| crystal | system | method | remark | electron affinity [eV] |
|---|---|---|---|---|
| MoWS₄ | nanosheet | r²SCAN | - | 4.23 |
| GaS | nanosheet, fixed GaSe cell | PBE0@PBE | - | 3.73 |
| CdSe | nanosheet | HSE06@PBE | - | 4.47 |
| Pt₂SSe₃ | nanosheet | PBE | doubtful | 4.21 |
| WSSe | nanosheet, biaxially strained in plane by +2% | HSE06 | doubtful: the step to a band edge, which was taken from another method's bands, may not hold here | 4.13 |
| InBiSe₃ | nanosheet, biaxially strained in plane by +1.6% | HSE06@PBE | doubtful | 5.01 |
| ZnI2 | sheet | r2SCAN+rVV10 | - | 3.07 |
| Mo₃WSSe₇ | nanosheet, biaxially strained in plane by -1% | WC | doubtful | 3.87 |
| Ge₄Te₃Se | nanosheet | r2SCAN+rVV10 | - | 3.44 |
| GaAsP2 | sheet, -0.75% uniaxial strain along a shortest lattice vector | HSE06@PBE | doubtful | 4.84 |
| SnTiF₈ | nanosheet | HSEsol | - | 6.45 |
| GeSb₂Se₄ | nanosheet, biaxially strained in plane by +0.8% | vdW-DF-cx | doubtful | 4.87 |
| Bi₆SSe₂Te₆ | nanosheet | HSE06 | doubtful | 4.30 |
| W₃S₅Se | nanosheet | TPSS | doubtful | 3.54 |
| CrOCl | nanosheet | r²SCAN | - | 4.63 |
| SnGeSeTe | nanosheet | HSE06@PBE | doubtful | 3.94 |